Computed values

compound	symmetry	method	result
Sc8Ru2Al	Imm2	r2SCAN	ωp 1.76 eV; RMS Fermi velocity 1.93 ×10⁵ m/s; resistivity–mean free path product (ρλ) 32.6 ×10⁻¹⁶ Ω m²; ωp,min 1.26 eV; plasma frequency along the direction where it is highest 2.07 eV; resistivity scaling figure of merit ρλ for the best axis 25.9 ×10⁻¹⁶ Ω m²
MgCd2Br6	C2/m	r2SCAN+rVV10	energy above hull (E_hull) 5 meV atom⁻¹; cohesion energy 2.75 eV per atom; crystal density 4.78 g/cm^3